DFT results

monoclinic hafnium tantalum selenide (Hf₂TaSe₆) [C2/m] | rev-vdW-DF2 (remark: without LO-TO splitting) | highest phonon wavenumber at q = 0 (without LO–TO splitting) 232 cm-1
tetragonal intermetallic CaCu₄Zn₄ [I4/m] | GGA-PBEsol (remark: without LO-TO splitting) | highest phonon wavenumber at q = 0 (without LO–TO splitting) 286 cm-1
IrCo3Ni [R3m] | MACE-MPA-0 (machine-learned potential) (remark: without LO-TO splitting) | highest phonon wavenumber at q = 0 (without LO–TO splitting) 228 cm-1
rhombohedral intermetallic Nb₃W [R-3m] | GGA-PBEsol (remark: without LO-TO splitting) | highest phonon wavenumber at q = 0 (without LO–TO splitting) 242 cm-1
orthorhombic intermetallic YPd₃Au₄ [Immm] | PET-OMat-S (machine-learned potential) (remark: without LO-TO splitting) | highest phonon wavenumber at q = 0 (without LO–TO splitting) 175 cm-1
orthorhombic Cd₄HgSeTe₄ [Imm2] | GGA-PBEsol (remark: without LO-TO splitting) | highest phonon wavenumber at q = 0 (without LO–TO splitting) 182 cm-1
monoclinic nickel gallium sulfide (Ni₂GaS₃) [Cc] | MACE-MPA-0 (machine-learned potential) (remark: without LO-TO splitting) | highest phonon wavenumber at q = 0 (without LO–TO splitting) 325 cm-1
W2MoCrN4 [P-6m2] | GGA-PBEsol (remark: without LO-TO splitting) | highest phonon wavenumber at q = 0 (without LO–TO splitting) 614 cm-1
TiCu2 [P6/mmm] | PET-OMat-S (machine-learned potential) (remark: without LO-TO splitting) | highest phonon wavenumber at q = 0 (without LO–TO splitting) 236 cm-1
cubic manganese hexafluorotitanate (MnTiF₆) [Fm-3m] | MACE-MPA-0 (machine-learned potential) (remark: without LO-TO splitting) | highest phonon wavenumber at q = 0 (without LO–TO splitting) 629 cm-1
SrMgPt2Zn [I-4m2] | GGA-PBEsol (remark: without LO-TO splitting) | highest phonon wavenumber at q = 0 (without LO–TO splitting) 285 cm-1
trigonal intermetallic ScAu₂Zn₂Ga [P-3m1] | GGA-PBEsol (remark: without LO-TO splitting) | highest phonon wavenumber at q = 0 (without LO–TO splitting) 231 cm-1
Mg2BrI3 [Pm] | rVV10 (remark: without LO-TO splitting) | highest phonon wavenumber at q = 0 (without LO–TO splitting) 258 cm-1
tetragonal intermetallic Hf₅Ru₄Co [P4/mmm] | GGA-PBEsol (remark: without LO-TO splitting) | highest phonon wavenumber at q = 0 (without LO–TO splitting) 216 cm-1
tetragonal intermetallic MnCo₃Al₄ [P4/mmm] | PET-OMat-S (machine-learned potential) (remark: without LO-TO splitting) | highest phonon wavenumber at q = 0 (without LO–TO splitting) 390 cm-1
tetragonal vanadium platinum silicide (V₂PtSi₂) [P4/mbm] | SevenNet-l3i5 (machine-learned potential) (remark: without LO-TO splitting) | highest phonon wavenumber at q = 0 (without LO–TO splitting) 487 cm-1
cubic intermetallic VMo [Fd-3m] | PET-OMAD-S (machine-learned potential) (remark: without LO-TO splitting) | highest phonon wavenumber at q = 0 (without LO–TO splitting) 300 cm-1
tetragonal strontium ruthenium zinc phosphide (SrRuZnP) [P4/nmm] | GGA-PBEsol (remark: without LO-TO splitting) | highest phonon wavenumber at q = 0 (without LO–TO splitting) 379 cm-1
tetragonal nickel telluride (Ni₈Te) [I4/mmm] | SevenNet-0 (machine-learned potential) (remark: without LO-TO splitting) | highest phonon wavenumber at q = 0 (without LO–TO splitting) 266 cm-1
trigonal intermetallic NiAgCu₄ [P-3m1] | GGA-PBEsol (remark: without LO-TO splitting) | highest phonon wavenumber at q = 0 (without LO–TO splitting) 281 cm-1
tetragonal intermetallic FeCo₅Ga₄ [P4/mmm] | GGA-PBEsol (remark: without LO-TO splitting) | highest phonon wavenumber at q = 0 (without LO–TO splitting) 287 cm-1
trigonal intermetallic FeCo₃Ni₂ [P3m1] | SevenNet-0 (machine-learned potential) (remark: without LO-TO splitting) | highest phonon wavenumber at q = 0 (without LO–TO splitting) 318 cm-1
orthorhombic calcium yttrium telluride (CaY₂Te₃) [Immm] | GGA-PBEsol (remark: without LO-TO splitting) | highest phonon wavenumber at q = 0 (without LO–TO splitting) 208 cm-1
monoclinic intermetallic La₃InSn₃ [C2/m] | GGA-PBEsol (remark: without LO-TO splitting) | highest phonon wavenumber at q = 0 (without LO–TO splitting) 149 cm-1
tetragonal intermetallic SrAu₄ZnIn [I-4m2] | PET-OMAD-S (machine-learned potential) (remark: without LO-TO splitting) | highest phonon wavenumber at q = 0 (without LO–TO splitting) 205 cm-1
orthorhombic intermetallic RuIrCo₃ [Imm2] | SevenNet-0 (machine-learned potential) (remark: without LO-TO splitting) | highest phonon wavenumber at q = 0 (without LO–TO splitting) 232 cm-1
rhombohedral barium rhenium fluoride (BaReF₆) [R-3m] | GGA-PBEsol (remark: without LO-TO splitting) | highest phonon wavenumber at q = 0 (without LO–TO splitting) 620 cm-1
rhombohedral intermetallic PtAg₃ [R-3m] | MACE-MPA-0 (machine-learned potential) (remark: without LO-TO splitting) | highest phonon wavenumber at q = 0 (without LO–TO splitting) 154 cm-1
Ta6Al7 [R-3m] | EAM (force field) (remark: without LO-TO splitting) | highest phonon wavenumber at q = 0 (without LO–TO splitting) 415 cm-1
monoclinic Mg₂Zn₃S₄Se [Cm] | MACE-MPA-0 (machine-learned potential) (remark: without LO-TO splitting) | highest phonon wavenumber at q = 0 (without LO–TO splitting) 342 cm-1
monoclinic intermetallic CoAu₅In₄ [Cm] | r²SCAN (remark: without LO-TO splitting) | highest phonon wavenumber at q = 0 (without LO–TO splitting) 196 cm-1
hexagonal Zr₂BTe [P6₃/mmc] | r²SCAN (remark: without LO-TO splitting) | highest phonon wavenumber at q = 0 (without LO–TO splitting) 507 cm-1